First-principles data

## ordered TaAs₀.₅P₀.₅ in Imm2, (100) face, slab thickness = 8.4 Å
DFT (PBEsol) results
⟨dNN⟩: 2.486 Å
distance between the top and bottom atomic planes of the slab: 7.049 Å
closest atom–atom distance: 2.350 Å

## calcium boride in Pm-3m, (110) face, slab thickness = 11.7 Å
DFT (PBE) results
surface energy γ: 2.95 J/m^2

## FeLi₂Te₂ in P-4m2, substitutional tungsten on the iron site (W_Fe), x_W = 16.7%
DFT (PBE) results
remark: not the ground state
DOS within ~0.4 eV of EF: 0.546 states/eV per atom
degree of spin polarisation around EF: -93.38 %
net magnetic moment of the simulation cell (spin only): 16 μB
maximum spin magnetic moment on a single atom: 3.079 μB

## NbTaO₅ in Pmn2₁, (100) face, slab thickness = 7.6 Å
DFT-LDA results
electron affinity: 4.42 eV

## Ga2AlAsSb2 in P21, In substituting for Ga (next to 4 Sb), 1 in 8
r2SCAN0 results
remark: doubtful
theoretical width of the largest electronic gap close to EF: 1.307 eV
theoretical energy gap between occupied and unoccupied states: 1.307 eV

## GaTlPAs in P3m1, (11-20) face, slab thickness = 6.1 Å
DFT (PBEsol) results
⟨dNN⟩: 2.444 Å
distance between the top and bottom atomic planes of the slab: 4.860 Å
closest atom–atom distance: 2.336 Å

## xenotime-type lutetium orthoarsenate, substitutional phosphorus on the arsenic site (P_As), substitution level 1/8
DFT (PBEsol) results
substitution energy: -3.90 eV

## ZnAg5Sb2 in C2, far pair
LAK results
DOS within ~0.4 eV of EF: 0.272 states/eV per atom

## Te₄Se₅ in P1
DFT (PBEsol) results
E_f: -0.02 eV per atom

## Nb₂Hf in P-3m1
DFT (PBE) results
DOS within ~0.4 eV of EF: 1.456 states/eV per atom

## PbSn4SeTe4 in I4mm, (110) surface, 12.8 Å film
r2SCAN meta-GGA results
ionization potential: 4.30 eV

## W₂Ta in Fmmm
DFT (PBE) results
DOS within ~0.2 eV of EF: 0.452 states/eV per atom
⟨vF⟩: 7.451 10⁵ m/s

## MnP-type nickel monosilicide, (100) face, slab thickness = 13.0 Å
revPBE results
remark: doubtful: it includes the strain energy of another functional's geometry
surface energy γ: 1.95 J/m^2

## ordered Si₀.₅Ge₀.₅ in C2/c
DFT (PBEsol) results
DOS within ~0.2 eV of EF: 0.162 states/eV per atom

## Ga₂InSc₃N₆ in C2/m
DFT (PBE) results
E_f: -0.80 eV per atom

## ordered Cd₀.₅Hg₀.₅S in Pmm2, substitutional arsenic on the sulfur site (As_S) (site 2 of 6), x_As = 16.7%
revPBE+D3(BJ) results
theoretical energy gap between occupied and unoccupied states: 0.000 eV